Calculated properties

We ran transition-state theory on rev-vdW-DF2//r2SCAN+rVV10 on the reaction O-H* + MoF6 → O-MoF5* + HF (first ligand exchange) on hydroxylated alpha-Al$_2$O$_3$ (0001) surface with 15.3 bridging OH groups per square nanometre (1.37 nm² cell) (remark: r2SCAN+rVV10 missed its lab check on barriers) and found that its log10 of the rate constant in s⁻¹ from an intermediate at 100 °C is 9.9, its log10 of the rate constant in s⁻¹ from an intermediate at 200 °C is 10.7, its log10 of the rate constant in s⁻¹ from an intermediate at 300 °C is 11.3 and its log10 of the rate constant in s⁻¹ from an intermediate at 400 °C is 11.7. When the reaction O-Si(nPr)(OMe)2* + H2O → O-Si(OH)(OMe)2* + C3H8 (co-reactant's ligand exchange; following O-H* + Si(nPr)(OMe)3 → O-Si(nPr)(OMe)2* + MeOH; the grafted Si is bonded to one O of the surface) on α-cristobalite SiO$_2$(101) with 4.9 Q3 silanols (single Si-OH) per nm² (1.63 nm² cell) is calculated with transition-state theory on ωB97M-V//r2SCAN+rVV10 with a CCSD(T) cluster correction (remark: r2SCAN+rVV10 missed its lab check on barriers; a higher saddle may lie on the way), the log10(k/s⁻¹) from the adsorbed state at 300 °C is -9.1 and the log10(k/s⁻¹) from the adsorbed state at 400 °C is -5.9.